DFT results

r2SCAN+rVV10 gives anatase TiO2(001) with 5.5 HBr per nm² adsorbed on the clean surface (in-plane supercell area: 1.28 nm2) (remark: a rebuilt layer, which a real surface needn't reach; from a provisional projection; the starting surface has a lower form) an average ICOHP of the Br-Ti bonds for added Br coordinated to 1 Ti of -3.37 eV and a mean ICOBI per Br–Ti bond, added Br with 1 Ti neighbors of 0.75.